Calculated properties

SiCl4 adsorbed on GaN(0001), with three Cl for every four top Ga atoms, coverage 0.95 per nm², intact
functional: r2SCAN+rVV10
remark: the slab has an unscreened polarization field; a bond of the surface opens
shortest nonbonded distance from adsorbate Cl to surface Cl: 3.58 Å
largest change in Si-Cl bond length on adsorption: 0.003 Å

SiCl4 on chlorine-terminated monoclinic HfO2(-111) with terminal and bridging Cl densities of 2.3 and 6.9 per nm², molecular adsorption, coverage 0.76 nm⁻²
functional: r2SCAN+rVV10
shortest nonbonded distance from adsorbate Cl to surface Cl: 3.48 Å
largest change in Si-Cl bond length on adsorption: 0.005 Å

SiMe2Cl2 adsorbed on Si(100)-(2×1), with one Cl on each dimer atom, coverage 0.85 per nm², intact
functional: r2SCAN+rVV10
shortest nonbonded distance from adsorbate Cl to surface Cl: 3.48 Å